| crystal | system | method | remark | ionization potential of the positively poled surface [eV] | IP on the negative side of the polarization [eV] | electron affinity E_vac − E_C on the side with positive bound polarization charge [eV] | EA (negative polar face) [eV] | computed E_g (counting any surface states) [eV] |
|---|---|---|---|---|---|---|---|---|
| a free-standing (111) film of 6 cation layers cut from polar orthorhombic (Pca21) ZrO2 | polar axis c, with 1 × (OH⁻ added on the positive face and H⁺ added on the negative face), doped with 1 Ti for Zr per 46 Å² cell, dopants in the outermost cation layer at the polarization's positive face | one-shot HSE06 on r2SCAN+rVV10 orbitals and geometries | not checked against measurements; sensitive to the arrangement of H; the k-mesh can miss a band edge | 7.42 | 6.88 | 2.27 | 1.72 | 5.15 |